First-principles data

orthorhombic AuBa2 [Amm2, No. 38] by LDA -> density of states within about 0.2 eV of the Fermi level 0.925 states/eV per atom, mean Fermi velocity 3.207 10⁵ m/s, Drude plasma energy (mean over directions) 2.950 eV, resistivity times mean free path, ρλ (mean over directions) 23.98 10⁻¹⁶ Ω m²
rhombohedral ZnCuBa2 [R3m, No. 160], at 3 GPa by HSE06 -> density of states within about 0.2 eV of the Fermi level 0.743 states/eV per atom, mean Fermi velocity 4.310 10⁵ m/s